Au3InSb2 (space group Cmcm, no. 63) was studied in r2SCAN+rVV10, where its total magnetic moment per atom equals 0.00 μB/atom.

LaAgO3 (space group R-3c, no. 167) was studied in r2SCAN+rVV10 (remark: the magnetic order is undecided), where its total magnetic moment per atom equals 0.00 μB/atom.

Within r²SCAN, LaNi2Ga3 (space group P6/mmm, no. 191) is found to have a total magnetic moment per atom of 0.00 μB/atom.

Within r2SCAN+rVV10, Ti(CO3)2 (space group Pa-3, no. 205) is found to have a total magnetic moment per atom of 0.00 μB/atom.

MnSc8Al7F48 (space group P-1, no. 2) was studied in r²SCAN (remark: the magnetic order is undecided), where its total magnetic moment per atom equals 0.06 μB/atom.

Within r²SCAN, Sr11Sb10 (space group Immm, no. 71) is found to have a total magnetic moment per atom of 0.00 μB/atom.

wolframite-type MgMoO4 (space group P2/c) was studied in HSE, where its total magnetic moment per atom equals 0.00 μB/atom.

Within r2SCAN+rVV10, CuInSnS4 (space group P4_122, no. 91) is found to have a total magnetic moment per atom of 0.00 μB/atom.

Within GGA-PBEsol, YScO2 (space group R-3m, no. 166) is found to have a total magnetic moment per atom of 0.00 μB/atom.

Within r²SCAN, Sc3AsS (space group Pnma, no. 62) (remark: the magnetic order is undecided) is found to have a total magnetic moment per atom of 0.09 μB/atom.

Within r2SCAN+rVV10, ScGeSe3 (space group Cmc2_1, no. 36) is found to have a total magnetic moment per atom of 0.00 μB/atom.

NdZrSb (space group I4/mmm, no. 139) was studied in r2SCAN+rVV10 (remark: 4f moments left out; the magnetic order is undecided), where its total magnetic moment per atom equals 0.14 μB/atom.

Within r²SCAN, Pr2Co2I (space group P63/mmc) (remark: 4f moments left out; the magnetic order is undecided) is found to have a total magnetic moment per atom of 0.52 μB/atom.

Within r²SCAN, Sr2SiS4 (space group P2_1, no. 4) is found to have a total magnetic moment per atom of 0.00 μB/atom.

Li4Sr3P4 (space group Immm, no. 71) was studied in r²SCAN, where its total magnetic moment per atom equals 0.00 μB/atom.

Within r²SCAN, TiGaAl2 (space group I4/mmm) is found to have a total magnetic moment per atom of 0.00 μB/atom.

La2MgTiO6 (space group R-3, no. 148) was studied in r²SCAN, where its total magnetic moment per atom equals 0.00 μB/atom.

Within r²SCAN, Al31Ge16AsTe16 (space group P2, no. 3) is found to have a total magnetic moment per atom of 0.00 μB/atom.

Within r²SCAN, CdPt2Se3 (space group P-3m1, no. 164) is found to have a total magnetic moment per atom of 0.00 μB/atom.

Within r²SCAN, Hg5In2S8 (space group C2, no. 5) is found to have a total magnetic moment per atom of 0.00 μB/atom.

SrCu5P3 (space group Cmcm, no. 63) was studied in r²SCAN, where its total magnetic moment per atom equals 0.00 μB/atom.

Within GGA-PBEsol, Mg3Au6In (space group P2_1/m, no. 11) is found to have a total magnetic moment per atom of 0.00 μB/atom.

Within r2SCAN+U, SrNi7Ge12O32 (space group Cm, no. 8) (remark: the magnetic order is undecided) is found to have a total magnetic moment per atom of 0.04 μB/atom.

Within HSE, CdZn3S4 (space group I-42m, no. 121) is found to have a total magnetic moment per atom of 0.00 μB/atom.

Within r2SCAN+rVV10, Sr2HgZn2(PO4)2(TeO3)2 (space group P2_1/c, no. 14) is found to have a total magnetic moment per atom of 0.00 μB/atom.

Sc5Pb3 (space group P6_3/mcm, no. 193) was studied in r²SCAN (remark: the magnetic order is undecided), where its total magnetic moment per atom equals 0.06 μB/atom.

BiOS (space group Cmce, no. 64) was studied in rev-vdW-DF2, where its total magnetic moment per atom equals 0.00 μB/atom.

ZrAl2Ge (space group I4/mmm) was studied in GGA-PBEsol, where its total magnetic moment per atom equals 0.00 μB/atom.

Within r²SCAN, Ni3IrGe4 (space group Pm, no. 6) is found to have a total magnetic moment per atom of 0.00 μB/atom.

Hf2AlN MAX phase was studied in HSE, where its total magnetic moment per atom equals 0.00 μB/atom.

Sb17S27 (space group P1, no. 1) was studied in r2SCAN+rVV10 (remark: the magnetic order is undecided), where its total magnetic moment per atom equals 0.02 μB/atom.

Within r²SCAN, TiCo5 (space group Cmmm) is found to have a total magnetic moment per atom of 1.15 μB/atom.